{"formula": "ordered ZrS0.5SeTe0.5", "sg": "Cm, no. 8", "case": "-1.5% uniaxial strain parallel to [010]", "xc": "r2SCAN+D3(BJ)", "density of states N(E) averaged over approximately EF ± 0.2 eV [states/eV per atom]": 0.080, "total energy per atom referenced to zero strain [meV per atom]": 1.964, "uniaxial stress σ (positive in tension) [GPa]": -1.500}